First-principles data

compound	space group	case	theory	remark	result
amorphous InGaZnO4 of low density (5.24 g/cm³)	-	O atom (neighbours Ga at 1.83 Å (which has 4 O), Zn at 1.90 Å (3 O), In at 2.08 Å (6 O); 2.93 Å from the defect) at an O vacancy (charge 0; the missing O was bonded to 2 Ga and 2 Zn; nearest metals Ga at 1.5 Å, Ga at 1.6 Å, Zn at 2.5 Å, Zn at 3.3 Å and Zn at 3.6 Å)	r²SCAN with a full core hole	such values missed their lab check; a learned potential made the glass	O K-edge NEXAFS onset shift referenced to the same atom without the defect -0.44 eV; O K-edge XANES centroid shift (same atom, with defect minus without) -0.01 eV
alpha-quartz SiO2	P3221	C on O's site next to interstitial Cu, net spin 1 μB at charge +2 and 2 μB at charge +1	r²SCAN	may be a broken-symmetry spin state; the spin is unsure; such values missed their lab check	Franck–Condon relaxation energy in charge state +2 after a vertical transition from charge state +1 0.86 eV; Franck–Condon relaxation energy in charge state +1 after a vertical transition from charge state +2 1.06 eV
α-aluminum(III) oxide	-	Zr$_\text{Al}$–Hf$_\text{Al}$ complex, global-minimum configuration found for each charge state	r²SCAN	the supercell may bias an open shell's anisotropy; not checked against measurements	dE_f/dε_∥ ((001) biaxial strain, tension positive, charge state +1, E$_{F}$ = E$_{VBM}$) -573 meV/%; slope of defect formation energy vs. tensile strain, uniaxial stress along [100], charge +1, Fermi level at the valence band edge -202 meV/%
a free-standing (10-10) film of 4 cation layers cut from hexagonal (P-3m1) La2O3	-	indexed on a 3.9 × 3.9 × 6.1 Å cell, 2×1 cell, with 2 H2O taken up on each face per 48 Å² cell	r²SCAN+rVV10	not checked against measurements; sensitive to the arrangement of H	mean cation q$_{Bader}$ (cation layer 1 from the higher-E$_{vac}$ face) 2.13 e; mean cation q$_{Bader}$ (cation layer 2 from the higher-E$_{vac}$ face) 2.08 e; mean cation q$_{Bader}$ (cation layer 3 from the higher-E$_{vac}$ face) 2.08 e; mean cation q$_{Bader}$ (cation layer 4 from the higher-E$_{vac}$ face) 2.13 e
4H-carborundum	-	Cd$_\text{Si}$, 4H polytype, charge 0, spin 1, on the hexagonal site of Si, about Cs symmetry, nucleus: Si with 4 C at 1.83 to 1.90 Å, 1.83 Å from the atom with the most spin, mean of 2 alike	DD-PBE0 on HSE06 geometries	-	atomic spin population (Voronoi partitioning) 0.001 electrons
amorphous mixed oxide of indium, gallium and zinc in the atomic proportions 1:3:6	-	Zn atom (with a share of the trapped electrons; neighbours O at 1.90, 2.05 and 2.19 Å; nearest metal Zn at 2.41 Å; 4.21 Å from the defect) at interstitial H (charge -1; as a hydroxyl; nearest metals Zn at 2.6 Å, Zn at 2.6 Å, Zn at 2.6 Å, Ga at 2.6 Å and Zn at 2.8 Å)	HSE06 ΔSCF on r²SCAN geometries	not checked against measurements; a learned potential made the glass; it may ionize in a larger cell; metals trap two of the electrons, and in HSE06 such forms are almost never as stable as charge +1; includes a lasting rearrangement of the glass; without the cell's charged background, about 0.2 eV higher per unit of positive charge	E$_{B}$(Zn 2p) − ⟨E$_{B}$(Zn 2p, defect-free film)⟩ -0.38 eV
N dangling bond (backed by two Si) near the interface of SiO2 on Si3N4 (model 2)	-	2.9 Å from interface 2 on the amorphous Si$_{3}$N$_{4}$ side	TASK	one site in one model; shallow levels aren't counted	equilibrium trap charge state with E$_{F}$ at E$_{v}$ of a-Si$_{3}$N$_{4}$ 0.00 e; equilibrium defect charge in the n-type limit, E$_{F}$ = E$_{C}$ of amorphous Si$_{3}$N$_{4}$ -1 e
water-induced B-N bond scission in the B(NH$_{2}$)$_{2}$-NHB(NH$_{2}$)$_{2}$ model cluster for boron nitride, aqueous phase	-	pure water, 3 explicit water molecules added, associative alternative to the lowest pathway identified	r²SCAN-D4/SMD//B3LYP-D4	this method missed its lab check	maximum Gibbs energy rise from the reactants or any minimum to a later transition state at 25 °C 89.2 kJ/mol
cerium-doped ZrO$_{2}$ in the polar Pca2_1 phase, Ce on 12.5% of cation sites	-	film constrained in plane to the (111) net of the polar phase, biaxially strained by +2%, own lowest-energy orientation, alloy modeled by one Zr$_{28}$Ce$_{4}$O$_{64}$ SQS	LDA	not checked against measurements	shortest edge length of the pseudo-cubic unit cell 5.111 Å; b$_{pc}$ (a$_{pc}$ ≤ b$_{pc}$ ≤ c$_{pc}$) 5.125 Å; max(a$_{pc}$, b$_{pc}$, c$_{pc}$) 5.282 Å
pristine Cu(100)	-	Hf atom (bonded to 4 Cl, and to 5 Cu of the surface) of intact adsorbed HfCl4, at a coverage of 0.99/nm²	RPBE ΔSCF on r²SCAN+rVV10 geometries	not checked against measurements; less sure for a transition metal in a compound	E$_{B}$(Hf 4f7/2) + Φ(adsorbate-free surface) − E$_{B}$(Hf 4f7/2 of Hf bonded to 4 Cl in gas-phase HfCl$_{4}$) -3.73 eV
wurtzite gallium mononitride	-	P$_\text{N}$–Li$_\text{Ga}$ complex, charge +1, spin 1/2, about C1 symmetry, nucleus: P with 1 N at 1.75 Å, 1 Li at 2.28 Å and 2 Ga at 2.32 to 2.33 Å, part of the defect and with the most spin	r²SCAN on HSE06 geometries	this charge is never the stable one	atomic spin population (Voronoi partitioning) 0.436 electrons
bixbyite diindium trioxide	-	Vac$_\text{In}$–Mo$_\text{In}$ complex, 6-fold O-coordinated In site (mean distance 2.19 Å) and 6-fold O-coordinated In site (mean distance 2.19 Å), total magnetic moment 1 μB for q = +3 and 0 μB for q = +2	HISS	one charge is never the lowest (negative U); a lower electronic state was found; the host also self-traps holes; such barriers missed their lab check, and real ones can be far lower	classical activation energy for hole capture at charge +2, from the CC diagram 0.02 eV; E$_{b}$ (Marcus), hole capture, q = +2 0.02 eV
amorphous In-Zn mixed oxide with a molar In-to-Zn ratio of 5:1	-	In atom (bonded to 5 O; to 6 O without the defect; 3.01 Å from the defect) at an O vacancy (charge 0; the missing O was bonded to 2 In and 1 Zn; nearest metals Zn at 1.7 Å, In at 2.1 Å, In at 2.5 Å, Zn at 2.7 Å and In at 3.0 Å)	LAK on r²SCAN geometries	such values missed their lab check, which had only other elements; a learned potential made the glass; it may ionize in a larger cell	¹¹⁵In quadrupolar coupling constant C_Q 174 MHz
Ni(CH$_{2}$CHCH$_{2}$)$_{2}$* on Si-terminated NiSi$_{2}$(111) precovered by CH$_{2}$CHCH$_{2}$* at 5.2 nm⁻²	-	surface cell area 1.15 nm²	RPBE//rev-vdW-DF2	the same calculation in rev-vdW-DF2 missed its lab check on clean surfaces; the surface itself rearranges; it may split as it lands; the layer has a lower arrangement that the search missed; the search may have missed a lower arrangement of the layer; it binds differently on the clean surface	E$_{ads}$ − E$_{ads}$(clean surface), positive if weaker 1.84 eV
gaseous SeH(NEtMe)	-	name: (ethylmethylamido)hydridoselenium	binary-encounter-Bethe (BEB) theory on G0W0 levels//ωB97X-D3(BJ)	not checked against measurements	10 eV total electron ionisation (EI) cross-section 0.363 Å²; 12 eV total electron ionisation (EI) cross-section 1.15 Å²; 15 eV total electron ionisation (EI) cross-section 2.92 Å²; 20 eV total electron ionisation (EI) cross-section 6.58 Å²; 30 eV total electron ionisation (EI) cross-section 11.7 Å²; 50 eV total electron ionisation (EI) cross-section 15.6 Å²
bare, unpassivated ($\bar{1}$11) surface of the monoclinic polymorph of ZrO$_{2}$	-	Cl atom (in Cl3Ti; bonded to Ti) of the adsorbed product of the step TiCl3* → TiCl2* + Cl* (earlier: TiCl4 dissociates at its bond to Cl), at a coverage of 0.75/nm²	r²SCAN ΔSCF on r²SCAN+rVV10 geometries	its lab check passed, but had no case like this; the product may have lower forms	Cl 2p3/2 binding energy (referenced to the vacuum level of the adsorbate-free surface, calibrated to one measured line) 203.78 eV
amorphous Al$_{3}$O$_{3}$N network	-	one N2 molecule, at one cell's bottleneck, in a ring of 5 Al, 1 N and 4 O atoms, centred 0.92 Å from the nearest atom of the undisturbed glass, closest contact N to O 2.19 Å	r²SCAN+rVV10	a learned potential made the glass; bonds of the glass change; for the intact gas, which may also react with the glass; the gas is partly an ion, which semilocal DFT favours; one of the path's saddles is unconfirmed, so the barrier may be too low	hop length 1.2 Å; maximum displacement of any glass atom between the initial and final states of the hop 0.3 Å; single-hop migration barrier from the shallower site (coarser settings) 0.02 eV; energy barrier for that single jump from its lower-energy side at coarser settings 0.34 eV
reaction Ni(Me-amd)2* → Ni(CH3NC(CH3)NCH2)(Me-amd)* + H* on Al/Ni-terminated NiAl(110) precovered with 21.9 Ni per nm²	-	1.64 nm² cell, Me-amd: N,N'-dimethylacetamidinate	harmonic transition-state theory on RPBE//rev-vdW-DF2	the program warned about an electronic state; may be too fast, as any rise to the separated fragments isn't counted	log10 of the reactive sticking coefficient at 300 °C -4.5
an extra Mo atom in amorphous TiSi2O6	-	Fermi level at mid-gap	PBEsol on r²SCAN geometries	not checked against measurements; a learned potential made the glass; a higher charge may be more stable; an electronic state is unsure	stable charge state q 2 e
the reaction cyclo[CCH2CH2CHCCH2CHCH]* → cyclo[CCH2CHCHCCH2CHCH]* + H* on Rh(100)	-	-	RPBE//rev-vdW-DF2	not checked against measurements	surface reaction energy ΔE, each adsorbate in its own cell 0.00 eV
TS1 structure on the aqueous-phase pathway for Si–N scission of Si(NH$_{2}$)$_{3}$-NHBH$_{2}$ (a molecular model of SiBN) by the HF$_{2}$⁻ anion	-	3 further explicit waters, etchant at 1 mol/L, associative path; at this point: Si-F forms and H transfer	B3LYP-D4/C-PCM	-	Si–N(leaving group) distance 1.810 Å; magnitude of the unstable-mode frequency 86 cm⁻¹; forming Si–F bond distance 2.081 Å; entering group–reaction centre–leaving group angle 178 degrees
cubic aluminium antimonide	-	W$_\text{Al}$	HSE06	unreliable, as a larger cell changes the relaxation energy greatly	lattice reorganization energy λ (e⁻ capture, initial q = +1) 0.15 eV
cubic yttrium sesquioxide	Ia$\bar{3}$	Sn$_\text{Y}$, charge 0, spin 1/2, on the Y site with 6 O at a mean 2.28 Å, about S6 symmetry, nucleus: Sn with 6 O at 2.27 to 2.28 Å, part of the defect and with the most spin	DD-PBE0 on HSE06 geometries	this charge is never the stable one	atomic spin population (Voronoi partitioning) 0.348 electrons
3C-gallium monophosphide	-	P$_\text{i}$, spin-polarized, total moment 0 μB at charge state +1 and 1 μB at charge state 0, not the lowest-energy structure but a metastable one at charge state +1	HSE06	such energies were too low in their lab check	vertical emission energy for radiative capture of an electron by the defect in charge state +1 1.55 eV; vertical optical ionization energy, electron to the conduction band, initial charge state 0 2.06 eV; vertical emission energy for recombination of a valence band hole with the defect in charge state 0 0.20 eV; vertical photoionisation energy for hole release from charge state +1 0.71 eV